PET-OMat-S (machine-learned potential) gives K1 La1 O6 Ti2 (I-42m) (ε_[001] = +2%, uniaxial) a total energy per atom referenced to zero strain of 3.174 meV/atom and an applied uniaxial stress (σ > 0 for tension) of 4.116 GPa.
GGA-PBE predicts that In3 La5 (P6_3/mcm) has a cell volume per atom of 34.2 Å³/atom.
r²SCAN gives Ga3 Te4 (Fd-3m) (remark: without LO-TO splitting) a highest optical phonon frequency at Γ of 182 cm^-1.
EAM (force field) gives Ag1 Al1 Cu1 Pt1 (Pmmm) (remark: doubtful: it relaxed to a cell whose proportions differ from the given one's by over 8%) a compression modulus of 142 GPa.
GGA-PBEsol predicts that Pb3 Si3 Sn2 (R3m) has a mean density of states in a window of roughly ±0.2 eV centred on E_F of 0.125 states/eV per atom.
r2SCAN+D3(BJ) predicts that calcium carbonate (Pnma) (+0.8% isotropic strain within the (001) plane) has a calculated smallest direct gap of 5.482 eV.
GGA-PBE gives Au2CuSn (C2/m) (at 0.5 GPa) a cell volume per atom of 18.5 Å³/atom.
GGA-PBE gives Ga1 In2 Lu1 O6 (R3) a lowest optical phonon frequency at Γ (imaginary shown as negative) of 114.5 cm^-1.
GGA-PBE gives ordered Na0.25K0.75H (Pmmm) a hole effective mass (harmonic mean over directions) of 1.302 mₑ, a G_Hill of 11.12 GPa, a Hill-averaged Young's modulus of 26.87 GPa, a Voigt-Reuss-Hill Poisson ratio ν_VRH of 0.208 and a longitudinal acoustic velocity (polycrystalline average) of 4.585 km/s.
GGA-PBE gives ordered W0.5Mo0.5O3 (P2_1/m) (at 8 gigapascals) a dilatation ΔV/V of -6.051 %.
Stillinger-Weber (force field) predicts that ordered HgS0.5Se0.5 (P3m1) has a cell volume per atom of 26.6 Å³/atom.
GGA-PBEsol gives Ba2Ag2CTe (P-6m2) a unit-cell edge length a of 4.494 Å, a lattice parameter c of 9.055 Å, a D_calc of 6.604 g/cc and an avg. NN distance r_NN of 2.788 Å.